Within r2SCAN+rVV10, the reaction O-H* + MoO2Cl2 → O-MoO2Cl* + HCl on OH-terminated monoclinic HfO2(-111) (2.3 terminal and 2.3 bridging OH nm⁻²) (cell footprint 1.31 nm²) is found to have a H-Cl distance at the transition state (a bond that the reaction forms) of 1.83 Å, a Mo-O distance at the transition state (a bond that the reaction forms) of 1.93 Å, a O-H distance at the transition state (a bond that the reaction breaks) of 1.05 Å, a Mo-Cl distance at the transition state (a bond that the reaction breaks) of 3.31 Å and a lower bound on the transition state's imaginary frequency of 46 cm-1.
Within harmonic transition-state theory on rev-vdW-DF2, the reaction CO2* → CO* + O* on Ni(111) (remark: this method missed its lab check on barriers) is found to have a log10 of the forward rate constant in s⁻¹ (200 °C) of 6.4, a log10 of the forward rate constant in s⁻¹ (300 °C) of 7.2, a log10 of the forward rate constant in s⁻¹ (400 °C) of 7.7, a log10 of the backward rate constant in s⁻¹ (300 °C, per site at unit coverages) of -0.8 and a log10 of the reaction probability per collision from the gas (300 °C) of -5.4.
H2 adsorbed on bare CoSi2(111), ending in a Si-Co-Si trilayer (coverage 0.91 per nm², intact) was studied in r2SCAN+rVV10 (remark: not checked against measurements; at best metastable, as a reacted form is lower in r2SCAN+rVV10), where its adsorption energy (negative if bound) equals -0.04 eV.
Within scalar-relativistic r2SCAN, an isolated system of one neutral potassium atom and one neutral nickel atom (lowest state found, positive when the dipole vector (− to +) points toward Ni) is found to have a dipole moment (1.1 Å apart) of -2.52 D, a dipole moment (1.2 Å apart) of -3.17 D, a dipole moment (1.3 Å apart) of -3.77 D, a dipole moment (1.4 Å apart) of -4.28 D, a dipole moment (1.5 Å apart) of -4.70 D and a dipole moment (1.6 Å apart) of -5.04 D.
The H_i defect in ferroelectric orthorhombic zirconium dioxide (μi = μi(pure element) for every species) was studied in r2SCAN with HSE06 band edges (remark: a lower state may be missing; not checked against measurements), where its formation energy with Fermi level in mid gap equals 0.12 eV and its most stable charge with Fermi level in mid gap equals 1 e.
Within r2SCAN+rVV10//rev-vdW-DF2, the reaction C6H6* → cyclo[CCHCHCHCHCH]* + H* on Ru/Si-terminated CsCl-type RuSi(110) (remark: the same calculation in rev-vdW-DF2 missed its lab check; the barrier may be too low, as DFT didn't follow the whole path) is found to have an activation barrier from the adsorbed reactant of 1.18 eV and an energy of the transition state relative to the gas-phase reactant of 0.35 eV.
Within r2SCAN on HSE06 geometries, the V_Ga defect in IGZO (InGaZnO4) (P2/m, #10) (Ga and Zn ordered in rows, charge -2, spin 1/2, about Cs symmetry, nucleus: In with 6 O at 2.10 to 2.25 Å, 3.49 Å from the atom with the most spin) (remark: this charge is never the stable one; a lower, rearranged state exists; the state is in doubt; the isotropic part lacks core polarization) is found to have an isotropic ¹¹⁵In hyperfine coupling a of -11.2 MHz and an axial ¹¹⁵In hyperfine coupling b (A∥ = a + 2b) of 0.25 MHz.
(N2)_i in amorphous In–Ga–Zn–O (In:Ga:Zn = 1:4:1) (adjacent to a void, where the charge 0 state is an N2 molecule with no metal bound to either N, Fermi energy at the conduction band edge, relative to gaseous N2) was studied in DD-PBE0 (remark: a learned potential made the glass; not checked against measurements; without dispersion; one site in one model), where its formation energy (charge 0) equals 1.51 eV.